First-principles data

Compound & Space group & Method & Atomic volume [A^3/atom] \\
\hline
palladium silver boride (Pd2AgB) & R3m & PET-OMat-S (machine-learned potential) & 14 \\